RPBE on rescaled r2SCAN geometries gives a free-standing 1.17 nm thick (110) film of Nb [Im-3m] (5 atomic layers, with 6.4 H atoms/nm² adsorbed in an ordered layer on the top face) (remark: not checked against measurements) an adsorption energy per H atom relative to ½ H2 (negative = bound, no ZPE) of -0.80 eV.
PBEsol on rescaled r2SCAN geometries gives an unsupported 1.24-nm-thick nanosheet with (111) faces, made of TiSi2 [Fddd, #70] (with a the shortest axis and c the longest, 20 atomic layers, both faces Si-terminated and cut 0.28 Å above the next Si layer, with 4.4 H atoms/nm² adsorbed in an ordered layer on the top face) (remark: not checked against measurements; for the clean film: partly reconstructed from the ideal cut) an adsorption energy per H atom relative to ½ H2 (negative = bound, no ZPE) of -0.36 eV.